Computed values

CdMnSSe (Pmm2) was studied in LDA, where its magnetic moment equals 1.24 Bohr magnetons per atom.

Within LDA, La4NiPdN4 (Cmmm) (remark: doubtful: it includes the strain energy of another functional's geometry) is found to have a ΔH_f of -1.37 eV per atom.

Within PET-OMat-S (machine-learned potential), MnZnF4 (Pnc2, #30) (remark: not the ground state) is found to have a volume per atom of 12.8 Å³/atom.

Within r²SCAN, NbGa2O4 (Imma, #74) is found to have a volume per atom of 11.2 Å³/atom.

ZrWGe (P4/nmm, #129) was studied in revTPSS, where its average DOS within approximately ±0.2 eV of the Fermi level equals 0.640 states/eV per atom.

Pd2AuTe6 (P-31m, #162) (-2.4% biaxial strain in the (0001) plane) was studied in vdW-DF (remark: doubtful), where its average DOS within approximately ±0.2 eV of the Fermi level equals 0.525 states/eV per atom.

CaCoNiSn2 (I-4m2, #119) was studied in PET-OMat-S (machine-learned potential), where its K_0 equals 66 GPa.

Ba2BiI (R-3m) was studied in DD-RSH-CAM, where its calculated electronic band gap equals 1.68 eV.